First-principles data

Formula	Symmetry	Theory	Result
In5 Ir6 Mn1	#65	DFT (r2SCAN)	per-atom electron population of the occupied Mn(3d) states 5.5; EF-referenced center of mass of the occupied Mn 3d partial DOS -3.07 eV; per-atom electron population of the occupied Ir(5d) states 8.2; EF-referenced center of mass of the occupied Ir 5d partial DOS -2.91 eV; per-atom electron population of the occupied In(5s) states 1.0; EF-referenced center of mass of the occupied In 5s partial DOS -7.44 eV
Fr1 La1 Te3 Zn1	#63	r²SCAN+rVV10	per-atom electron population of the occupied La(5d) states 1.9; per-atom electron population of the occupied La(4f) states 0.2; occupied La 4f band center relative to the valence band maximum -0.81 eV; per-atom electron population of the occupied Zn(3d) states 10; occupied Zn 3d band center relative to the valence band maximum -6.65 eV; per-atom electron population of the occupied Te(5s) states 1.8
Mo1 Se4 Te4 W3	#156	r²SCAN+rVV10	per-atom electron population of the occupied Te(5p) states 4.1; occupied Te 5p band center relative to the valence band maximum -3.36 eV; per-atom electron population of the occupied Se(4p) states 4.2; occupied Se 4p band center relative to the valence band maximum -3.95 eV
CaPb3Cl4F4	P4mm	DFT (r2SCAN)	per-atom electron population of the occupied Pb(6s) states 1.9; occupied Pb 6s band center relative to the valence band maximum -5.15 eV; per-atom electron population of the occupied Pb(6p) states 0.8; occupied Pb 6p band center relative to the valence band maximum -3.04 eV; per-atom electron population of the occupied Cl(3p) states 5.5; occupied Cl 3p band center relative to the valence band maximum -1.29 eV
B1 Sb2 Zr6	#189	DFT (r2SCAN)	per-atom electron population of the occupied Sb(5p) states 3.6; EF-referenced center of mass of the occupied Sb 5p partial DOS -3.73 eV
Sc5As2	C2/c	DFT (r2SCAN)	per-atom electron population of the occupied Sc(3d) states 1.9; EF-referenced center of mass of the occupied Sc 3d partial DOS -1.49 eV; per-atom electron population of the occupied As(4s) states 1.6; EF-referenced center of mass of the occupied As 4s partial DOS -11.74 eV; per-atom electron population of the occupied As(4p) states 4.1; EF-referenced center of mass of the occupied As 4p partial DOS -3.81 eV
Ba1 F1 P1	#63	DFT (r2SCAN)	per-atom electron population of the occupied Ba(5p) states 5.9; EF-referenced center of mass of the occupied Ba 5p partial DOS -13.01 eV; per-atom electron population of the occupied P(3p) states 3.8; EF-referenced center of mass of the occupied P 3p partial DOS -2.77 eV; per-atom electron population of the occupied F(2p) states 5.7; EF-referenced center of mass of the occupied F 2p partial DOS -5.54 eV
Li2 Np1 O6 Pb2	#147	r²SCAN+rVV10	per-atom electron population of the occupied Pb(6s) states 1.7; occupied Pb 6s band center relative to the valence band maximum -6.08 eV; per-atom electron population of the occupied Pb(6p) states 1.1; occupied Pb 6p band center relative to the valence band maximum -2.86 eV; per-atom electron population of the occupied Np(6d) states 1.7; occupied Np 6d band center relative to the valence band maximum -3.61 eV
Te1 Y2	#62	r²SCAN+rVV10	per-atom electron population of the occupied Y(4d) states 2.2; EF-referenced center of mass of the occupied Y 4d partial DOS -1.74 eV; per-atom electron population of the occupied Te(5s) states 1.6; EF-referenced center of mass of the occupied Te 5s partial DOS -12.61 eV; per-atom electron population of the occupied Te(5p) states 4.3; EF-referenced center of mass of the occupied Te 5p partial DOS -4.45 eV
C2 Cu1 Rb1	#123	DFT (r2SCAN)	per-atom electron population of the occupied Rb(4p) states 6.0; occupied Rb 4p band center relative to the valence band maximum -10.35 eV; per-atom electron population of the occupied Cu(3d) states 9.6; occupied Cu 3d band center relative to the valence band maximum -1.41 eV; per-atom electron population of the occupied C(2p) states 3.3; occupied C 2p band center relative to the valence band maximum -2.82 eV
Ni2 Pd1 Pt9	#123	DFT (r2SCAN)	per-atom electron population of the occupied Ni(3d) states 8.6; EF-referenced center of mass of the occupied Ni 3d partial DOS -2.43 eV; per-atom electron population of the occupied Pd(4d) states 9.2; EF-referenced center of mass of the occupied Pd 4d partial DOS -2.85 eV; per-atom electron population of the occupied Pt(5d) states 8.9; EF-referenced center of mass of the occupied Pt 5d partial DOS -3.50 eV
Mo1 Nb1 V1 W1	#216	DFT (r2SCAN)	per-atom electron population of the occupied Mo(4d) states 5.3; EF-referenced center of mass of the occupied Mo 4d partial DOS -2.25 eV
Al4 Ir1 Ni2 Ru1	#166	DFT (r2SCAN)	per-atom electron population of the occupied Al(3p) states 2.2; EF-referenced center of mass of the occupied Al 3p partial DOS -4.86 eV
Au1 Cl3 Pb1	#14	r²SCAN+rVV10	per-atom electron population of the occupied Pb(6s) states 2.0; occupied Pb 6s band center relative to the valence band maximum -6.58 eV; per-atom electron population of the occupied Pb(6p) states 1.3; per-atom electron population of the occupied Au(5d) states 9.6; occupied Au 5d band center relative to the valence band maximum -2.23 eV; per-atom electron population of the occupied Cl(3p) states 5.4
F8 Hg2 In1 Rb1	#2	DFT (r2SCAN)	per-atom electron population of the occupied Rb(4p) states 6.0; occupied Rb 4p band center relative to the valence band maximum -7.14 eV; per-atom electron population of the occupied Hg(5d) states 9.9; occupied Hg 5d band center relative to the valence band maximum -3.98 eV; per-atom electron population of the occupied In(5s) states 0.4; occupied In 5s band center relative to the valence band maximum -4.82 eV
LaAu3Al7	R-3c	DFT (r2SCAN)	per-atom electron population of the occupied La(5d) states 2.5; EF-referenced center of mass of the occupied La 5d partial DOS -2.61 eV; per-atom electron population of the occupied La(4f) states 0.2; EF-referenced center of mass of the occupied La 4f partial DOS -2.23 eV; per-atom electron population of the occupied Au(5d) states 9.5; EF-referenced center of mass of the occupied Au 5d partial DOS -5.97 eV